Formula & Case & Method & Remark & Result \\
\hline
bixbyite indium sesquioxide & Mg atom occupying an In lattice site neighboring an O vacancy, charge +2, spin 1/2, on the In site with 6 O at a mean 2.19 Å, about C1 symmetry, nucleus: In with 6 O at 2.12 to 2.36 Å, 4.62 Å from the atom with the most spin & r²SCAN on HSE06 geometries & the isotropic part lacks core polarization & Fermi contact hyperfine parameter a of ¹¹⁵In -128 MHz; ¹¹⁵In anisotropic HF coupling A$_{aniso}$ (A∥ = A$_{iso}$ + 2A_aniso) 3.59 MHz \\
amorphous HfO2 with 6.7 OH per nm² & reaction C4H9S* + H2O → BuSH + OH* at a full inhibitor layer of butanethiol (bound by BuSH + OH* → C4H9S* + H2O; 3.3 per nm²), 1.19 nm² cell, gas at 10 Pa & transition-state theory on r²SCAN+rVV10 & this method missed its lab check on layers' densities and losses; an upper limit; from a constrained structure, not a true saddle; one patch of a glass that a learned potential made; with estimated vibrations & log10 of the net turnover frequency in s⁻¹ at 150 °C, neglecting competing reactions -0.4; log10 of the net turnover frequency in s⁻¹ at 250 °C, neglecting competing reactions 0.3; log10 of the net turnover frequency in s⁻¹ at 350 °C, neglecting competing reactions 0.8; log10 of the net turnover frequency in s⁻¹ at 450 °C, neglecting competing reactions 1.2 \\
an isolated pair of neutral Ar and Os atoms & lowest electronic state found, spin-unrestricted & scalar-relativistic r²SCAN & - & excess of α over β electrons at an interatomic distance of 0.3 Å 0.00; excess of α over β electrons at an interatomic distance of 0.35 Å 0.00; excess of α over β electrons at an interatomic distance of 0.4 Å 0.00; excess of α over β electrons at an interatomic distance of 0.45 Å 0.00; excess of α over β electrons at an interatomic distance of 0.5 Å 0.00; excess of α over β electrons at an interatomic distance of 0.6 Å 0.00 \\
2×1-reconstructed clean Si(001) & reaction AsH3(g) → AsH2* + H* (dissociative adsorption) at the two atoms of one dimer (bare Si and bare Si), A = 2.36 nm² per surface cell & r²SCAN+rVV10 & - & zero-point energy correction to the activation energy from the adsorbed state -0.09 eV; difference in zero-point energy between the transition state and the separated reactants -0.01 eV; zero-point correction to E$_{ads}$ before reaction 0.07 eV; change in the product's energy relative to the separated reactants on including ZPE 0.07 eV \\
SiCl$_{4}$ adsorption on Ni-terminated δ-Ni$_{2}$Si(100), axes ordered b < a < c & - & rev-vdW-DF2 & - & d(Cl_ads–Ni_surf), shortest 2.32 Å; r$_{max}$(Cl–Si), adsorbate-internal bonds 2.08 Å \\
HfO$_{2}$:Ca (Pca2₁, 3.12% cation-site substitution, 1.56% of O sites vacant for charge balance) & Hf$_{31}$CaO$_{63}$ SQS (one configuration), (001) film strained biaxially by -3%, collective polarization reversal with role reversal of polar and spacer layers & r²SCAN+rVV10 & this method missed its lab check; real films switch at far lower fields & forward-switching intrinsic E$_{c}$, from the steepest gradient of the energy–polarization path 15.9 MV/cm; intrinsic coercive field from the maximum slope of the switching path, backward 15.4 MV/cm \\
hydroxylated α-cristobalite SiO$_{2}$(101) (single silanols, 4.9 OH/nm²) & N atom (in C3H10HfNO2; bonded to 2 C and Hf) of the adsorbed product of the step O-Hf(NEtMe)2(OH)* + H2O → O-Hf(NEtMe)(OH)2* + HNEtMe (earlier: Hf(NEtMe)4 binds at O-H and loses NEtMe as HNEtMe, then H2O replaces the grafted group's NEtMe with OH, releasing HNEtMe), areal coverage of 0.61 per square nanometer & HSE06 ΔSCF on r²SCAN+rVV10 geometries & its lab check passed, but had no case like this; the product may have lower forms & N 1s core ionization energy (relative to the vacuum level of the surface with no adsorbate, calibrated using one experimental peak) 403.46 eV \\
the aqueous equilibrium [In(C3H4N2)(H2O)5]³⁺ ⇌ [In(C3H4N2)(OH)(H2O)4]²⁺ + H⁺ & ligand, in any protonation state: imidazole & PBE0-D3(BJ)/SMD//B3LYP-D4 with 12 explicit outer waters & the same calculation in ωB97M-V/SMD missed its lab check; the method's mean absolute error on like measurements is 2.2 log units & −log K$_{a}$ at 25 °C 4.0 \\